Computed values

With DFT-PBE, we obtain for a (11-20) slab of CaKCO3F [P-6m2] (slab thickness = 12.9 Å) a mean distance to the nearest neighbour of 1.786 Å, a distance between the film's outermost nuclei of 12.41 Å and a shortest distance between two atoms of 1.274 Å. Calculations on the (11-20) surface of TaNb3N4 [P-6m2] (4.4 Å film) with DFT-PBEsol yield a mean distance to the nearest neighbour of 2.024 Å, a distance between the film's outermost nuclei of 2.936 Å and a shortest distance between two atoms of 1.986 Å. Calculations on the (11-20) surface of SrTiNi2Sb2 [R3m] (8.6 Å film) with DFT-PBE yield a mean distance to the nearest neighbour of 2.513 Å, a distance between the film's outermost nuclei of 7.088 Å and a shortest distance between two atoms of 2.236 Å. Calculations on a (100) slab of NiFeGeSi [P21] (slab thickness = 13.6 Å) with DFT-PBE (remark: doubtful) yield a mean distance to the nearest neighbour of 2.355 Å, a distance between the film's outermost nuclei of 12.24 Å and a shortest distance between two atoms of 2.308 Å. With DFT-PBE, we obtain for the (110) surface of CoNiSi2 [Pmm2] (4.4 Å film) a mean distance to the nearest neighbour of 2.305 Å, a distance between the film's outermost nuclei of 2.340 Å and a shortest distance between two atoms of 2.264 Å. Calculations on a (11-20) slab of TaSiC2 [P3m1] (slab thickness = 9.7 Å) with DFT-PBE yield a mean distance to the nearest neighbour of 1.922 Å, a distance between the film's outermost nuclei of 8.291 Å and a shortest distance between two atoms of 1.817 Å. With DFT (r2SCAN), we obtain for a (100) slab of AgSrSF [P4/nmm] (slab thickness = 6.1 Å) a mean distance to the nearest neighbour of 2.446 Å, a distance between the film's outermost nuclei of 4.309 Å and a shortest distance between two atoms of 2.348 Å. With DFT (LDA), we obtain for a (001) film of TiSi (about 10 Å thick, with Cu for the outermost Si) a mean distance to the nearest neighbour of 2.419 Å, a height between the outermost atoms of 8.772 Å and a distance from a replaced site to the nearest atom of the rest of the film of 2.307 Å. With DFT-PBE, we obtain for the (110) surface of Nb [Im-3m] (7.0 Å film) a mean distance to the nearest neighbour of 2.812 Å, a distance between the film's outermost nuclei of 4.549 Å and a shortest distance between two atoms of 2.812 Å. Calculations on a (100) slab of Nb2TiHf3N6 [C2/m] (slab thickness = 20.0 Å) with DFT-PBE yield a mean distance to the nearest neighbour of 2.181 Å, a distance between the film's outermost nuclei of 18.09 Å and a shortest distance between two atoms of 2.100 Å. Calculations on a (010) slab of Mo2WTa2 [Fmmm] (slab thickness = 9.1 Å) with DFT-PBEsol yield a mean distance to the nearest neighbour of 2.706 Å, a distance between the film's outermost nuclei of 6.891 Å and a shortest distance between two atoms of 2.674 Å. Calculations on a (11-20) slab of In3AsSb2 [P3m1] (slab thickness = 6.8 Å) with DFT-PBEsol yield a mean distance to the nearest neighbour of 2.730 Å, a distance between the film's outermost nuclei of 5.209 Å and a shortest distance between two atoms of 2.618 Å. With DFT-PBE, we obtain for a (010) slab of SnHfO4 [Cmmm] (slab thickness = 3.4 Å) a mean distance to the nearest neighbour of 2.053 Å, a distance between the film's outermost nuclei of 2.621 Å and a shortest distance between two atoms of 2.029 Å. Calculations on a (010) slab of ordered Zr0.5Ti0.5Si2 [Amm2] (slab thickness = 5.4 Å) with DFT-PBEsol yield a mean distance to the nearest neighbour of 2.507 Å, a distance between the film's outermost nuclei of 3.872 Å and a shortest distance between two atoms of 2.381 Å. Calculations on a (001) slab of CuAgF4 [P21/c] (slab thickness = 11.4 Å) with DFT-PBE yield a mean distance to the nearest neighbour of 1.913 Å, a distance between the film's outermost nuclei of 10.40 Å and a shortest distance between two atoms of 1.844 Å. Calculations on an atomically thin sheet of SnTiS4 [P2/m] (2-layer slab) with PBE+D3(BJ) yield a mean distance to the nearest neighbour of 2.465 Å, a height between the outermost atoms of 8.606 Å and a mean spacing of the layers of 5.679 Å.